Calculated properties

Formula; Case; Theory; Remark; Result
bare W(110) surface; "reaction MoOF4 → MoOF4* (between the inhibitors) at a full inhibitor layer of butanethiol (bound by BuSH → C4H9S* + ½ H2; 6.1 per nm²), less one molecule per cell,, in-plane cell area 1.48 nm², pressure of the gas 10 Pa"; transition-state theory on r2SCAN+rVV10; "not checked against measurements; from a constrained structure, not a true saddle; the adsorbed precursor is ionized, so this holds only at about one per cell; the reference layer relaxed to a lower form; the top may be a constrained point on the way into the layer; with estimated vibrations"; "log10 of the prefactor of the reaction from the adsorbed state in s⁻¹ (400 °C) 12.2; log10 of the rate constant of the reaction from the adsorbed state in s⁻¹ (400 °C) 10.3"
bare Ru(0001) surface; "reaction [C6H6N]* + HfCp2Me2 → Me* + [C6H6N]Hf(C5H5)2Me* (HfCp2Me2 = bis(cyclopentadienyl)dimethylhafnium) at a full inhibitor layer of aniline (bound by aniline → C6H6N* + ½ H2; 1.9 per nm²), in-plane cell area 1.57 nm², pressure of the gas 10 Pa"; transition-state theory on r2SCAN+rVV10; "not checked against measurements; from a constrained structure, not a true saddle; with estimated vibrations"; "log10 of the prefactor of the reaction from the adsorbed state in s⁻¹ (250 °C) 10.6; log10 of the rate constant of the reaction from the adsorbed state in s⁻¹ (250 °C) 10.4"
bare Cu(111); "reaction [C2H3O2]* + Hf(OiPr)4 → OiPr* + [C2H3O2]Hf(OiPr)3* (Hf(OiPr)4 = tetraisopropoxohafnium) at a full inhibitor layer of acetic acid (bound by AcOH → C2H3O2* + ½ H2; 6.7 per nm²), less one molecule per cell,, 1.48 nm² cell, gas at 10 Pa"; transition-state theory on r2SCAN+rVV10; "not checked against measurements; an unconfirmed saddle; with estimated vibrations"; "log10 of the prefactor of the reaction from the adsorbed state in s⁻¹ (250 °C) 11.9; log10 of the rate constant of the reaction from the adsorbed state in s⁻¹ (250 °C) 7.3"
H-passivated Si(110) with a single H bonded to every outermost Si atom; reaction MoCl5 → MoCl5* (in which the surface's Si-Si bond parts), in-plane cell area 1.25 nm², pressure of the gas 10 Pa; transition-state theory on r2SCAN+rVV10; "this method missed its lab check on sticking probabilities; with estimated vibrations"; "log10 of the prefactor of the reaction from the adsorbed state in s⁻¹ (250 °C) 12.2; log10 of the rate constant of the reaction from the adsorbed state in s⁻¹ (250 °C) 6.6"
amorphous SiO2 surface with an OH density of 4.1 nm⁻²; "reaction O-[C3H9Si]* + Al(iBu)3 → O-Al(iBu)2* + [C3H9Si]iBu (Al(iBu)3 = triisobutylaluminium) at a full inhibitor layer of (dimethylamino)trimethylsilane (bound by SiMe3(NMe2) + H* → SiC3H9* + C2H7N; 2.8 per nm²), less one molecule per cell,, in-plane cell area 1.45 nm², pressure of the gas 10 Pa"; transition-state theory on r2SCAN+rVV10; "not checked against measurements; one patch of a glass that a learned potential made; the slab has a lower form; with estimated vibrations"; "log10 of the prefactor of the reaction from the adsorbed state in s⁻¹ (250 °C) 13.1; log10 of the rate constant of the reaction from the adsorbed state in s⁻¹ (250 °C) -11.5"
bare Pt(111) surface; "reaction Ru(tmm)(CO)3 → Ru(tmm)(CO)2* + CO* (Ru(tmm)(CO)3 = tricarbonyl(trimethylenemethane)ruthenium) at a full inhibitor layer of butylphosphonic acid (bound by BuPO3H2 → PC4H10O3* + ½ H2; 4.8 per nm²), in-plane cell area 1.67 nm², pressure of the gas 10 Pa"; transition-state theory on r2SCAN+rVV10; "not checked against measurements; from a constrained structure, not a true saddle; the inhibitors move aside, over an unknown barrier; with estimated vibrations"; "log10 of the prefactor of the reaction from the adsorbed state in s⁻¹ (250 °C) 11.8; log10 of the rate constant of the reaction from the adsorbed state in s⁻¹ (250 °C) -14.3"
clean (100) surface of TiN; "reaction [C7H5O2]* + Ru(tmm)(CO)3 → [C7H5O2]Ru(tmm)(CO)2* + CO (Ru(tmm)(CO)3 = tricarbonyl(trimethylenemethane)ruthenium) at a full inhibitor layer of benzoic acid (bound by PhCOOH → C7H5O2* + ½ H2; 5.6 per nm²), less one molecule per cell,, in-plane cell area 1.78 nm², pressure of the gas 10 Pa"; transition-state theory on r2SCAN+rVV10; "not checked against measurements; from a constrained structure, not a true saddle; with estimated vibrations"; "log10 of the prefactor of the reaction from the adsorbed state in s⁻¹ (250 °C) 11.3; log10 of the rate constant of the reaction from the adsorbed state in s⁻¹ (250 °C) -56.5"
model of the native oxide film on cobalt, wurtzite CoO(0001) with bridging OH at a surface density of 5.7 nm⁻²; "reaction O-[C6H11]* + Ru(EtCp)2 → O-Ru(EtCp)* + [C6H11]EtCp (Ru(EtCp)2 = bis(ethylcyclopentadienyl)ruthenium) at a full inhibitor layer of 3-hexyne (bound by hexyne + H* → C6H11*; 2.8 per nm²), in-plane cell area 1.40 nm², pressure of the gas 10 Pa"; transition-state theory on r2SCAN+rVV10; "not checked against measurements; from a constrained structure, not a true saddle; with estimated vibrations"; "log10 of the prefactor of the reaction from the adsorbed state in s⁻¹ (250 °C) 13.3; log10 of the rate constant of the reaction from the adsorbed state in s⁻¹ (250 °C) -46.3"